{"compound": "monoclinic hafnium(IV) oxide", "space_group": "P21/c", "system": "Fe interstitial defect (Fe(i)), net spin moment: 4 μB for charge +2, 3 μB for charge +1", "method": "HISS", "remark": "the host also self-traps holes; such values missed their lab check", "vertical photoluminescence energy for hole capture at charge +1 [eV]": 3.07, "vertical absorption energy for exciting a valence band electron to the defect at charge +2 [eV]": 5.09}
{"compound": "gaseous Cu(OH)2", "system": "name: dihydroxocopper", "method": "binary-encounter-Bethe (BEB) theory on G0W0 levels//ωB97X-D3(BJ)", "remark": "not checked against measurements", "σ_max (total electron-impact ionization) [Å²]": 7.56, "electron energy at the peak of the ionisation cross section [eV]": 107}
{"compound": "aqueous conversion of [In(C6H5N3)2(H2O)4]³⁺ (octahedral, singlet, ligand bound by 2 ring N, protonated at ring N ×2) to [In(C6H5N3)2(H2O)5]³⁺ (pentagonal bipyramidal, singlet, ligand bound by 2 ring N, protonated at ring N ×2)", "system": "balanced by liquid water; ligand, in any protonation state: benzotriazole", "method": "LC-ωPBE-D3(BJ)/SMD//B3LYP-D4 with no outer waters", "remark": "not checked against measurements", "standard Gibbs energy change (ΔG°, 25 °C) [kJ/mol]": 28.9}
{"compound": "single Cr atom adsorbed at the B step edge (triangular microfacet) of Ru(0001)", "method": "PBEsol", "remark": "functionals disagree on its spin", "shortest distance to an Ru atom at the bottom of the step [Å]": 2.39, "adatom Bader charge at the step's foot [e]": 0.60, "magnitude of the Hirshfeld-partitioned spin moment at the step foot [μ_B]": 2.58}
{"compound": "an extra Sc atom in fluorosilicate glass (SiOF) with 7% F", "system": "charge +2, mean over cells' lowest sites", "method": "r2SCAN", "remark": "this method missed its lab check; the glass is a bond-switching model", "d_min(Sc–X), X = any neighbouring atom [Å]": 2.21}
{"compound": "amorphous In-Ga-Zn oxide (In:Ga:Zn = 2:3:1)", "system": "O atom (bonded to 2 In and 1 Ga; 2.44 Å from the defect) at an O vacancy holding one H (charge -1; as H on metal; the missing O was bonded to 2 In, 1 Ga and 1 Zn; nearest metals In at 1.7 Å, Zn at 2.2 Å, Ga at 2.3 Å, In at 3.1 Å and Ga at 3.4 Å)", "method": "LAK on r²SCAN geometries", "remark": "such values missed their lab check; a learned potential made the glass; it may ionize in a larger cell; metals trap two of the electrons, and in HSE06 such forms are almost never as stable as charge +1", "electric quadrupole coupling constant C_Q of the O-17 nucleus [MHz]": 5.11}
{"compound": "Si-H bond cleavage in SiH(SiH3)2-H (Si cluster model) by aqueous HF", "system": "no further explicit solvent waters, etchant at 1 M, direct pathway, no adduct", "method": "ωB97M-V/SMD//B3LYP-D4", "remark": "this method missed its lab check", "electronic energy ΔE of the prereaction complex referenced to the free reactants [kJ/mol]": -4.2, "electronic energy of the transition state relative to the separated reactants (Si-F forms, Si-H breaks and H transfer) [kJ/mol]": 138.2, "ΔEel(separated reactants → product complex) [kJ/mol]": -74.3}
{"compound": "α-aluminum(III) oxide", "space_group": "R-3c", "system": "Mg-Ga pair (Mg(Al)–Ga(Al)), charge +1, spin 1, about C1 symmetry, nucleus: O with 4 Al at 1.87 to 2.01 Å, 2.5 Å from the atom with the most spin", "method": "DD-PBE0 on HSE06 geometries", "¹⁷O isotropic hyperfine coupling constant [MHz]": -8.22, "anisotropic ¹⁷O hyperfine coupling constant b (A∥ = a + 2b) [MHz]": -9.01, "electric quadrupole interaction constant eQV_zz/h of O-17 [MHz]": -1.06, "spin density integrated over the atom's Voronoi cell [electrons]": 0.100}
{"compound": "clean W(110) surface", "system": "surface W atom (bonded to 10 W, and to 2 C and Mo of the adsorbate; 0.1 Å above the adsorbate-free surface's top heavy atom) beside intact adsorbed Mo(C6H6)2, coverage 0.88 × 10¹⁴ cm⁻²", "method": "r²SCAN+rVV10", "remark": "partly dissociated, with a bond stretched by over 18%", "smallest bond length d(W–W) [Å]": 2.68, "longest W–W bond length [Å]": 3.25, "shortest W–C bond length to the adsorbate [Å]": 2.32, "longest W–C(ads) bond length [Å]": 2.33, "tungsten–molybdenum bond distance to the adsorbate [Å]": 2.98}
{"compound": "β-gallium sesquioxide", "space_group": "C2/m", "system": "substitutional Pt on the Ga site (Pt(Ga)), charge 0, spin 1/2, on the Ga site with 6 O at a mean 2.00 Å, about C1 symmetry, nucleus: Pt with 6 O at 2.01 to 2.29 Å, part of the defect and with the most spin", "method": "PBEsol on HSE06 geometries", "remark": "transition-metal guests' couplings missed their lab check; much of the isotropic part may be the PAW potential's error; the orbital term is left out, and may be large", "A_iso(¹⁹⁵Pt) [MHz]": 303}
{"compound": "gaseous propionic acid (EtCOOH)", "system": "C atom (bonded to 2 H and 2 C), free molecule", "method": "all-electron r²SCAN ΔSCF on r²SCAN+rVV10 geometries", "ΔBE(C 1s) vs. gas-phase CH4 (reference C bonded to 4 H) [eV]": 0.57}
{"compound": "fluorinated wurtzite ZnO(10-10), with 11.9 F per nm²", "system": "surface Zn atom (bonded to 2 O and 2 F, and to Cl of the adsorbate; 2.6 Å below the adsorbate-free surface's top heavy atom) beside intact adsorbed MoO2Cl2, coverage 0.75 per nm²", "method": "r²SCAN ΔSCF on r²SCAN+rVV10 geometries", "remark": "its lab check passed, but had no case like this; the surface is metastable, as it has a lower form; partly dissociated, with a bond stretched by over 18%; at best metastable, as a reacted form is lower; a bond of the surface opens", "Zn 2p3/2 binding energy shift relative to the substrate peak [eV]": 0.59, "ΔBE_initial(Zn 2p3/2) vs. substrate peak [eV]": 0.19, "Zn 2p3/2 XPS shift due to final-state effects, measured from the substrate's own peak [eV]": 0.40}
{"compound": "amorphous In-Ga-Zn oxide (In:Ga:Zn = 1:3:2)", "system": "Zn atom (bonded to 4 O; 3.34 Å from the defect) at an O vacancy (charge 0; the missing O was bonded to 2 In and 1 Ga; nearest metals In at 1.3 Å, In at 1.8 Å, Ga at 2.9 Å, Zn at 3.3 Å and Zn at 3.5 Å)", "method": "LAK on r²SCAN geometries", "remark": "such values missed their lab check; a learned potential made the glass", "C_Q(⁶⁷Zn) [MHz]": 31.2}
{"compound": "columbium carbide", "space_group": "Fm-3m", "system": "O interstitial defect (O(i)), kick-out configuration with O on the C site, in equilibrium with 1 bar H2O and 1 bar H2, provided no compound precipitates", "method": "r2SCAN", "remark": "not checked against measurements; the defect's cell may have distorted, which slightly raises its energy", "log10 of the oxygen solubility (atoms per host atom) at 100 °C": -49.6, "log10 of the oxygen solubility (atoms per host atom) at 400 °C": -27.7, "log10 of the oxygen solubility (atoms per host atom) at 800 °C": -17.4}
{"compound": "magnesium monoxide", "system": "substitutional Au on the Mg site (Au(Mg)), defect charge of -1", "method": "r2SCAN", "remark": "such values missed their lab check, which had only other elements; the frozen core may make Mg's shifts 10 to 20% too large", "ΔEB(Mg 2p) relative to the perfect crystal (initial state, mean of 9 atoms 3.0 Å from the defect centre) [eV]": -0.27, "ΔEB(Mg 2p) relative to the perfect crystal (initial state, mean of 4 atoms 4.3 Å from the defect centre) [eV]": -0.64}
{"compound": "SiH3CH3 adsorbed on Ru/Si-terminated CsCl-type RuSi(110) precovered with 8.2 CH3 per nm²", "system": "periodic surface cell of 0.97 square nanometres", "method": "optB88-vdW//rev-vdW-DF2", "remark": "the same calculation in rev-vdW-DF2 missed its lab check on clean surfaces; the surface itself rearranges; the layer rearranges into a higher form than its reference, and a lower one may exist; it may split as it lands", "change in adsorbate binding energy from the clean surface (positive = weakened, negative = strengthened) [eV]": 1.16}
{"compound": "an extra Ta atom in hydrogenated amorphous silicon carbonitride (SiCN:H) with 39% H", "system": "charge +1, Fermi level at mid-gap, mean over cells' lowest sites", "method": "DD-PBE0 on r²SCAN geometries", "remark": "not checked against measurements; the glass is a bond-switching model", "solution energy referenced to the isolated Ta atom [eV]": -5.38}
{"compound": "Al3Ni2", "space_group": "P-3m1", "system": "Y diffusion by exchange with a vacancy, on the Ni sublattice, in a pair with one Ni vacancy", "method": "optB86b-vdW on r²SCAN geometries", "remark": "not checked against measurements; activation energies built on it missed their lab check", "Em in the (001) plane [eV]": 3.08, "upper bound on the migration barrier for three-dimensional diffusion [eV]": 3.20, "highest transition-state energy among the impurity hops, referenced to the ground-state impurity–vacancy complex [eV]": 3.08}
{"compound": "the first transition state in the aqueous cleavage of the Sn-O bond of Sn(CH3)(OH)2-OSn(OH)2CH3 (a cluster model of a tin-oxo resist) by H2O2 (keeping its O-O bond)", "system": "3 further explicit waters, etchant at 1 mol/L, a path on which the metal first binds the new group; at this point: Sn-O forms", "method": "B3LYP-D4/C-PCM", "length of the Sn–O bond to the leaving group [Å]": 2.185, "imaginary frequency magnitude [cm^-1]": 44, "internuclear distance of the nascent Sn–O bond [Å]": 3.261, "angle between the incoming and leaving groups at the reaction center [degrees]": 74}
{"compound": "amorphous In-Ga-O with In:Ga = 1:1", "system": "O atom (bonded to 2 In and 1 Ga; to 3 In and 1 Ga without the defect; 2.53 Å from the defect) at an O vacancy holding one H (charge +1; as H on metal; the missing O was bonded to 3 In and 1 Ga; nearest metals In at 2.5 Å, In at 2.5 Å, In at 2.7 Å, Ga at 2.7 Å and In at 3.0 Å)", "method": "r2SCAN", "remark": "not checked against measurements; a learned potential made the glass; includes a lasting rearrangement of the glass; without the cell's charged background, about 0.2 eV higher per unit of positive charge; with the core hole its sign may differ", "O 1s XPS binding energy shift (initial-state approximation) referenced to the mean of all O sites in the defect-free film [eV]": -0.31, "O 1s binding energy shift in the initial-state approximation, relative to the same atom without the defect [eV]": -0.40}
{"compound": "the first transition state in the aqueous cleavage of the Si-N bond of SiF3-N(SiH3)2 (a cluster model of silicon nitride) by acid hydrolysis with H3O⁺", "system": "no further explicit waters, etchant at 1 mol/L, associative path; at this point: Si-O forms", "method": "ωB97M-V/SMD//B3LYP-D4", "Wiberg bond order between the central Si and the leaving N": 0.65, "net atomic charge of the silicon centre from intrinsic atomic orbitals [e]": 2.10, "leaving N atom charge (IAO) [e]": -1.13, "Wiberg bond index of the forming Si–O bond": 0.07}
{"compound": "gallium monophosphide", "system": "Mg-Cd pair (Mg(Ga)–Cd(Ga)), ground-state structure at each charge state q", "method": "HSE06", "remark": "the pair may not be bound; not checked against measurements", "lowest principal elastic dipole moment at charge -2 and EF = Ev (positive sign: defect expands the lattice) [eV]": 8.1, "middle eigenvalue of the elastic dipole tensor, charge state -2, EF at the valence band maximum (positive for lattice expansion) [eV]": 9.1, "largest principal elastic dipole component, q = -2, Fermi level referenced to and set at the VBM (positive sign for lattice dilation) [eV]": 9.7}
{"compound": "bare tetragonal SrTiO3(001), SrO-ended", "system": "ordered monolayer of the phosphonic acid C18H39O3P (R-PO(OH)2 → RPO3H* + H*, R = octadecyl, H* on a surface anion), 2.2 molecules/nm², 2 per cell", "method": "rev-vdW-DF2", "remark": "this kind of calculation missed its lab check; protons moved, so the layer isn't quite the equation's product; includes a rearrangement of the surface", "height of the monolayer's topmost atom above that of the uncoated surface, excluding hydrogen atoms [Å]": 12.4}
{"compound": "nickel monosilicide", "space_group": "Pnma", "system": "freestanding 1.11 nm (001) film, atomic layers: 16, termination: Si on Ni (both surfaces), as-cut outer layer spacing: 0.59 Å, adsorbate: N (ordered, top surface), coverage: 5.9 atoms/nm², temperature: 300 K, current direction: [010]", "method": "r2SCAN", "remark": "not checked against measurements", "G_ball/W (ΔEF = -0.2 eV) [G₀/nm]": 8.80, "G_ball/W (ΔEF = -0.1 eV) [G₀/nm]": 8.85, "G_ball/W (ΔEF = +0.1 eV) [G₀/nm]": 8.36, "G_ball/W (ΔEF = +0.2 eV) [G₀/nm]": 7.31}